Calculated properties

N$_{4}$Zr$_{5}$ (space group R-3m, rhombohedral) by r2SCAN => electronic density of states near the Fermi level (within about 0.2 eV) 0.475 states/eV per atom
NiSc$_{5}$ (space group C2/m, monoclinic) by PET-OMat-S (machine-learned potential) => polycrystalline shear modulus in the Voigt-Reuss-Hill approximation 28.53 GPa, polycrystalline Young's modulus (Hill) 73.18 GPa, Poisson's ratio ν$_{H}$ in the Hill approximation 0.282, longitudinal sound velocity v$_{l}$ (polycrystalline) 5.106 km s⁻¹, v$_{t}$ (polycrystal) 2.812 km s⁻¹, elastic Debye temperature θ$_{D}$ 334.3 K
Bi$_{2}$Mn$_{6}$P (space group P-62m, hexagonal) by r2SCAN => electronic density of states near the Fermi level (within about 0.2 eV) 0.299 states/eV per atom, spin polarisation of the electronic states near the Fermi level 72.87 %, largest atomic spin magnetic moment 3.821 μB
AgNi$_{2}$S$_{4}$ (space group P2/m, monoclinic), pressure: 9 GPa by PBEsol (remark: doubtful: it relaxed to a cell whose proportions differ from the given one's by over 8%) => electronic density of states near the Fermi level (within about 0.4 eV) 0.422 states/eV per atom